DFT results

Q: What does DFT-PBEsol give for MgSTe₃Zn₃ in Pm?
A: The conduction-band effective mass is 0.12 m₀.

Task: estimate the DFT-PBEsol result for CsCuSe in Cmcm.
Answer: conduction-band effective mass 0.34 m₀

Task: estimate the r2SCAN+D4+SOC result for Rb3K2CuP2 in R-3m.
Answer: conduction-band effective mass 0.26 m₀

Q: What does DFT-r2SCAN give for PbNb2V2O11 in R-3m?
A: The conduction-band effective mass is 0.87 m₀.

Q: What does HSE06+D3(BJ) give for Cl₂S₂U in R-3m?
A: The conduction-band effective mass is 3.28 m₀.

Task: estimate the r2SCAN+rVV10 result for Y2Sc8AlGaN12 in Cm (remark: doubtful).
Answer: conduction-band effective mass 0.30 m₀

Task: estimate the DFT-r2SCAN result for Ba₂PbSrTe₄ in P2/m.
Answer: conduction-band effective mass 0.41 m₀

Task: estimate the DFT-PBEsol result for Ba₂NaO₁₂Sr₂Ta₃ in Fmmm.
Answer: conduction-band effective mass 0.74 m₀

Task: estimate the DFT-HSE06 result for N₂NbOY in Pmc2₁ (remark: doubtful).
Answer: conduction-band effective mass 1.04 m₀

Task: estimate the DFT (LDA) result for LaScO₃ (lanthanum scandium oxide) in P2₁/m.
Answer: conduction-band effective mass 0.72 m₀

Task: estimate the DFT (LDA) result for CdCs₂SnTe₄ in I-42m.
Answer: conduction-band effective mass 0.39 m₀

Task: estimate the rev-vdW-DF2 result for SnPt2Se6 in P-31m (remark: doubtful: the gap is so narrow that the bands may be inverted).
Answer: conduction-band effective mass 0.53 m₀

Q: What does DFT-HSE06 give for MgSe (magnesium selenide) in Cm?
A: The conduction-band effective mass is 0.21 m₀.

Q: What does r2SCAN+D3(BJ)-ATM give for NbSe2Cl2 in P-1 (remark: doubtful)?
A: The conduction-band effective mass is 1.26 m₀.

Task: estimate the DFT-PBEsol result for Bi4Se4ICl3 in Pm.
Answer: conduction-band effective mass 0.33 m₀

Q: What does vdW-DF3-opt2 give for MgZn2F6 in P-31m?
A: The conduction-band effective mass is 0.48 m₀.

Task: estimate the DFT (LDA) result for InN₂Y in Pmmm.
Answer: conduction-band effective mass 0.15 m₀

Task: estimate the TASK result for BiRb₃S₄ in I-43m.
Answer: conduction-band effective mass 1.50 m₀

Task: estimate the vdW-DF2 result for Lu2Si2O7 in P21/c.
Answer: conduction-band effective mass 0.48 m₀

Q: What does DFT (LDA) give for AlNbO₇Sc₂ in Cm?
A: The conduction-band effective mass is 2.90 m₀.

Task: estimate the DFT-PBEsol result for Ag₂SrTe₂ in P-3m1.
Answer: conduction-band effective mass 0.09 m₀

Q: What does DFT-PBEsol give for C₇Ge₂HfSi₄ in Cm?
A: The conduction-band effective mass is 0.44 m₀.

Q: What does DFT-r2SCAN give for BiCa₄O₁₄Sb₃ in C2/m?
A: The conduction-band effective mass is 0.37 m₀.

Task: estimate the r2SCAN+D3(BJ) result for NbS2F2 in P-1.
Answer: conduction-band effective mass 2.19 m₀